Calculated properties

Calculations on Ag8Bi2Sb (C2/m) with MACE-MPA-0 (machine-learned potential) yield a mean atomic volume of 22.4 Å3/atom.
Calculations on Mg2Pb3S3Se2 (Imm2) (biaxially strained by +1% in the (001) plane) with DFT-r2SCAN yield a mean atomic volume of 24.7 Å3/atom.
Calculations on β-aluminum titanate (Cmcm) (biaxially strained by +1.2% in the (001) plane) with SevenNet-0 (machine-learned potential) yield a mean atomic volume of 10.6 Å3/atom.
With DFT-PBEsol, we obtain for HfNbCS (P3m1) a mean atomic volume of 13.9 Å3/atom.